At the HSE06 on r²SCAN geometries level, a Ga atom (bonded to 4 O; 3.35 Å from the defect) at an O vacancy holding one H (charge -1; as H on metal; the missing O was bonded to 3 Ga; nearest metals Ga at 1.6 Å, Ga at 1.9 Å, Ga at 2.1 Å, Ga at 3.2 Å and Ga at 3.4 Å) in a-Ga2O3 (remark: such values missed their lab check; a learned potential made the glass; metals trap two of the electrons) shows a ⁷¹Ga NMR quadrupolar coupling parameter C_Q of 12.4 MHz.